Computed values

According to r²SCAN, Cd<sub>Ga</sub> in ZrNi<sub>4</sub>Ga in F-43m (1 of 4 replaced) has a near-Fermi-level density of states (DOS, window half-width ≈ 0.4 eV) of 0.770 states/eV per atom.
According to r²SCAN, Zr substituting for La in Rb2LaOsO6 in Fm-3m (1 in 4) has a near-Fermi-level density of states (DOS, window half-width ≈ 0.4 eV) of 0.506 states/eV per atom.
According to r²SCAN+SOC, Sb<sub>Mo</sub> in MoIr<sub>3</sub> in P6<sub>3</sub>/mmc (1 of 6 replaced) has a near-Fermi-level density of states (DOS, window half-width ≈ 0.4 eV) of 0.595 states/eV per atom.
According to GGA-PBEsol, CuIn<sub>4</sub>MnSe<sub>8</sub> in R3m has a near-Fermi-level density of states (DOS, window half-width ≈ 0.4 eV) of 0.221 states/eV per atom, a spin polarisation near the Fermi level of 35.76 % and a maximum local spin moment of 3.722 μ_B.
At the GGA-PBEsol level, V<sub>Sn</sub><sup>0</sup> (6-fold site) in La<sub>2</sub>Ag<sub>2</sub>Sn<sub>3</sub> in P2<sub>1</sub>/m (supercell size: 28 atoms) shows a near-Fermi-level density of states (DOS, window half-width ≈ 0.4 eV) of 0.389 states/eV per atom.
At the HSE level, a neutral Ru vacancy (site 2 of 3) in TiRu3P2 in Pmc21 (24-atom cell) shows a near-Fermi-level density of states (DOS, window half-width ≈ 0.4 eV) of 0.354 states/eV per atom.
According to LDA, Hf<sub>2</sub>Ge in I4/mcm has a near-Fermi-level density of states (DOS, window half-width ≈ 0.4 eV) of 0.453 states/eV per atom.
According to GGA-PBEsol, I substituting for Te in a sheet of GeTiTe3 (1 in 24) has a near-Fermi-level density of states (DOS, window half-width ≈ 0.4 eV) of 0.616 states/eV per atom.
At the GGA-PBEsol level, Mo<sub>Ti</sub> in TiV<sub>7</sub> in R-3m (1 of 4 replaced) shows a near-Fermi-level density of states (DOS, window half-width ≈ 0.4 eV) of 1.589 states/eV per atom.
At the optB88-vdW level, V<sub>Ba</sub><sup>0</sup> in Ba<sub>4</sub>Sb<sub>3</sub> in I-43d (supercell size: 28 atoms) shows a near-Fermi-level density of states (DOS, window half-width ≈ 0.4 eV) of 1.044 states/eV per atom.
According to LDA, Ti<sub>13</sub>Mo<sub>13</sub>SiC<sub>25</sub> in R3 has a near-Fermi-level density of states (DOS, window half-width ≈ 0.4 eV) of 0.131 states/eV per atom.
According to HSE, VMnGa in I4mm has a near-Fermi-level density of states (DOS, window half-width ≈ 0.4 eV) of 0.576 states/eV per atom.